DFT results

B2GP-PLYP-D3(BJ)//ωB97X-D3(BJ) gives the gas-phase dissociative electron attachment e⁻ + Sn(NMe2) → Sn + NMe2⁻ (remark: not checked against measurements; an atom's spin-orbit lowering may be too small) a thermochemical threshold energy at 0 K of 2.15 eV.

CCSD(T)//ωB97X-D3(BJ) gives the electron-induced heterolytic cleavage HfCl3Br → HfCl3⁺ + Br⁻ in the gas phase (remark: not checked against measurements) a thermochemical threshold energy at 0 K of 9.04 eV.

r²SCAN-D4//ωB97X-D3(BJ) predicts that dissociative electron attachment to gas-phase ZnHCl yielding ZnCl⁻ + H (remark: not checked against measurements) has a thermochemical threshold energy at 0 K of 1.29 eV.

r²SCAN-D4//ωB97X-D3(BJ) predicts that the gas-phase dissociative ionization e⁻ + Ir(MeCp)(CO) → Ir(MeCp) + CO⁺ + 2 e⁻ (remark: not checked against measurements; a ground state's spin is unsure) has a thermochemical threshold energy at 0 K of 17.19 eV.

CCSD(T)//ωB97X-D3(BJ) gives the gas-phase dissociative ionization e⁻ + MoMe(CO)3 → MoMe(CO)2 + CO⁺ + 2 e⁻ (remark: not checked against measurements) a thermochemical threshold energy at 0 K of 15.58 eV.

ωB97M-V//ωB97X-D3(BJ) gives the gas-phase dissociative electron attachment e⁻ + AlCl2(NH3) → AlCl(NH3)⁻ (as loosely held pieces) + Cl (remark: not checked against measurements) a thermochemical threshold energy at 0 K of 3.76 eV.

r²SCAN-D4//ωB97X-D3(BJ) gives the gas-phase dissociative electron attachment e⁻ + FeCpCl(CO) → FeCl(CO)⁻ + Cp (remark: not checked against measurements; a ground state's spin is unsure) a thermochemical threshold energy at 0 K of 1.19 eV.

PBE0-D3(BJ)//ωB97X-D3(BJ) gives the gas-phase dissociative ionization e⁻ + Ru(CO)3 → Ru(CO)2 + CO⁺ + 2 e⁻ (remark: not checked against measurements) a thermochemical threshold energy at 0 K of 15.76 eV.

B2GP-PLYP-D3(BJ)//ωB97X-D3(BJ) gives the electron-attachment-induced cleavage of vapor-phase CHI into neutral CI and the atomic hydrogen anion (remark: not checked against measurements; a ground state's spin is unsure) a thermochemical threshold energy at 0 K of 2.87 eV.

r²SCAN-D4//ωB97X-D3(BJ) gives the electron-induced heterolytic cleavage TeOBr2 → TeBr2⁺ + O⁻ in the gas phase (remark: not checked against measurements) a thermochemical threshold energy at 0 K of 10.72 eV.

ωB97M-V//ωB97X-D3(BJ) predicts that the gas-phase dissociative ionization e⁻ + GeMe3F → GeMe3 + F⁺ + 2 e⁻ (remark: not checked against measurements) has a thermochemical threshold energy at 0 K of 23.19 eV.

B2GP-PLYP-D3(BJ)//ωB97X-D3(BJ) predicts that the gas-phase dissociative electron attachment e⁻ + GeH3(vinyl) → GeH3 + C2H3⁻ (remark: not checked against measurements) has a thermochemical threshold energy at 0 K of 3.07 eV.

r²SCAN-D4//ωB97X-D3(BJ) gives the gas-phase dissociative ionization e⁻ + SiMe3Br → SiMe2Br + CH3⁺ + 2 e⁻ (remark: not checked against measurements) a thermochemical threshold energy at 0 K of 13.75 eV.

r²SCAN-D4//ωB97X-D3(BJ) predicts that the gas-phase dissociative ionization e⁻ + CH2=CF → CF⁺ + CH2 + 2 e⁻ (parent molecule: 1-fluorovinyl radical) (remark: not checked against measurements) has a thermochemical threshold energy at 0 K of 14.80 eV.

B2GP-PLYP-D3(BJ)//ωB97X-D3(BJ) gives the electron-attachment-induced cleavage of vapor-phase SnH(NH2)3 into neutral Sn(NH2)3 and the atomic hydrogen anion (remark: not checked against measurements) a thermochemical threshold energy at 0 K of 2.37 eV.

ωB97M-V//ωB97X-D3(BJ) predicts that dissociative electron attachment to gas-phase BF2(NH2) yielding BF(NH2)⁻ + F (remark: not checked against measurements) has a thermochemical threshold energy at 0 K of 6.86 eV.